Calculated properties

compound; symmetry; system; theory; remark; result
CMo2; P-3m1; +1.5% biaxial strain in the (10-10) plane; PET-OMAD-S (machine-learned potential); -; V/N 12.5 Å3/atom
tetragonal Al2 Si1 Sn1 Sr1; I4mm; -; PET-OMAD-S (machine-learned potential); doubtful: it relaxed to a cell whose proportions differ from the given one's by over 8%; "isotropic shear modulus μ (Hill approximation) 7.61 GPa; isotropic Young's modulus in the Voigt–Reuss–Hill (VRH) scheme 21.55 GPa; C11 66.14 GPa; C12 48.04 GPa; C13 36.79 GPa; C33 40.36 GPa"
tetragonal Au1 Cl1 Rb2; P4/mmm; -; WC; without LO-TO splitting; maximum zone-center phonon frequency (no LO-TO splitting) 114 cm⁻¹
tetragonal Au3 Cu4 In1 Sn4; I4̄2m; -; PBEsol; doubtful; ΔE_mix vs. P42/mmc CuInSn and P42/mmc CuAuSn -5.340 meV/atom
cubic Cd1 Mg1 Pd2; Fm3̄m; -; optB88-vdW; -; "mean density of states in a window of roughly ±0.2 eV centred on E_F 0.410 states/eV per atom; Fermi velocity averaged over the Fermi surface 8.151 10⁵ m/s"
D03 Mn₃Ga; -; -; SevenNet-l3i5 (machine-learned potential); "not the ground state; without LO-TO splitting"; maximum zone-center phonon frequency (no LO-TO splitting) 242 cm⁻¹
triclinic Al1 Cu2 S2 Se2 Tl1; P1; -; r2SCAN; -; average distance between S and its 4 nearest neighbours 2.364 Å
orthorhombic Ag1 Pd2 Sr2; Immm; [010]–[100] shear strain: +2.25%; PBEsol; -; "mean density of states in a window of roughly ±0.2 eV centred on E_F 0.336 states/eV per atom; strain energy per atom 1.409 meV/atom; shearing stress (τ) 0.834 GPa"